First-principles data

## hafnium diantimonide (HfSb₂) in #140, (101) surface, 6.8 Å thick film
optB88-vdW results
average DOS within approximately ±0.2 eV of the Fermi level: 0.548 states/eV per atom